Calculations on NpRh2Ge2 (space group I4/mmm) with DFT-LDA yield a calculated band-gap energy of 0.00 eV.
Calculations on the ReCr2O6 (101) surface (space group P42/mnm) (slab thickness = 8.0 Å) with r2SCAN+rVV10 yield an ionization energy of 4.64 eV.
Calculations on Hf2Ta5C7 (space group R-3m) with r2SCAN meta-GGA yield a cell length a of 3.186 Å and a unit-cell parameter c of 54.72 Å.
With SOGGA, we obtain for the (11-20) surface of MgSc2Au4In (space group R-3m) (9.4 Å film) a N(E) within ~0.2 eV of E_F of 0.634 states/eV per atom.
Calculations on Fe11Si (space group Cmmm) with r2SCAN meta-GGA (remark: doubtful) yield a polycrystalline shear modulus in the Voigt-Reuss-Hill approximation of 61.68 GPa, a VRH-averaged elastic modulus E of 165.3 GPa, a ν_VRH of 0.340, a polycrystalline longitudinal sound velocity of 5.756 km s⁻¹, a speed of sound (shear waves, polycrystal) of 2.832 km s⁻¹ and a θ_D from elastic constants of 418.7 K.
Calculations on Bi substituting for Al in Al6Ge5 (space group R-3c) (1 in 24) with MACE-MPA-0 (machine-learned potential) yield a substitution energy E_sub of 0.76 eV.
Calculations on CoPdHf3Si4 (space group Cm) with DFT (PBEsol) yield a formation energy from the elements of -0.80 eV/atom.
Calculations on NiAuSn4 (space group P4/mmm) with PET-OMat-S (machine-learned potential) yield a lowest zone-centre optic mode frequency (negative when imaginary) of 48.07 1/cm.
With r2SCAN meta-GGA, we obtain for Sn substituting for Hf in HfSiO4 (space group I41/amd) (1 in 6) a cell length a of 6.545 Å, a unit-cell parameter c of 5.981 Å, a ⟨d⟩ from the doped site to its 8 NNs of 2.192 Å and a change in average atomic volume of -0.050 %.
Calculations on Ag4Cu3 (space group I4/mmm) with r2SCAN meta-GGA yield a N(E) within ~0.2 eV of E_F of 0.270 states/eV per atom.
Calculations on a slab cut parallel to the (110) plane of Ti3Te4 (≈7 Å thick, Te → S substitution at the outermost Te sites) with TASK yield a magnetic moment per atom of 0.57 μB/atom.
Calculations on InPS3 (space group Immm) with SevenNet-l3i5 (machine-learned potential) yield a mean atomic volume of 26.7 Å³/atom.
Calculations on a neutral Te-on-S antisite (site 3 of 3) in a sheet of Hf2S3Te (36-atom cell) with BEEF-vdW (remark: doubtful) yield a vacuum work function of 5.19 eV.
With rVV10, we obtain for a neutral W-on-Se antisite (site 3 of 3) in W3VS5Se3 (space group Pm) (24-atom cell) a N(E) within ~0.4 eV of E_F of 0.105 states/eV per atom.
Calculations on the Zr2Ta2MoC5 (010) surface (space group Imm2) (slab thickness = 4.5 Å) with HSE06 hybrid DFT yield a calculated band-gap energy of 0.00 eV.
Calculations on the D019 MoIr3 (0001) surface (slab thickness = 6.6 Å) with r2SCAN meta-GGA yield a N(E) within ~0.2 eV of E_F of 0.597 states/eV per atom.
With r2SCAN+D3(BJ), we obtain for P substituting for Te (site 3 of 3) in Hf4S4SeTe3 (space group P1) (1 in 6) (remark: doubtful: the average over energy may be far from the value at the Fermi level itself, and can even change the other way) a N(E) within ~0.4 eV of E_F of 0.163 states/eV per atom.
Calculations on ScHf3C2S2 (space group P3m1) with HSE06 hybrid DFT yield a N(E) within ~0.2 eV of E_F of 0.281 states/eV per atom.
Calculations on Rb2AgCoCl6 (space group P-3m1) with HSE06 hybrid DFT yield a mean atomic volume of 28.9 Å³/atom.
Calculations on a 2D sheet of bismuth(III) telluride (Bi2Te3) (space group Pnma) (1L) with rVV10 yield an ionization energy of 5.38 eV. As measured, Bi2Te3 (R-3m) has an ionisation energy of 5.3 eV (photoemission threshold).
With r2SCAN+D3(BJ)-ATM, we obtain for zinc metasilicate (ZnSiO3) (space group Pnc2) a formation energy from the elements of -2.24 eV/atom. In experiments on ZnSiO3 (phase not stated), the formation enthalpy is -1260 kJ/mol (298 K).
Calculations on Ta4Cr3C7 (space group R3) with r2SCAN+rVV10 yield a N(E) within ~0.4 eV of E_F of 0.263 states/eV per atom, a spin polarisation near the Fermi level of 12.36 % and a largest single-site spin moment (m_max) of 2.356 μ_B.
Calculations on Br on the O site (Br_O) in nickel rhodite (NiRh2O4) (space group I41/amd) (1 of 16 replaced) with DFT (PBEsol) yield a cell length a of 6.048 Å, a unit-cell parameter c of 8.468 Å, a ⟨d⟩ from the doped site to its 4 NNs of 2.438 Å and a change in average atomic volume of 3.681 %.
With r2SCAN meta-GGA, we obtain for the FrAuSe (100) surface (space group Cmcm) (slab thickness = 7.3 Å) a calculated band-gap energy of 2.09 eV.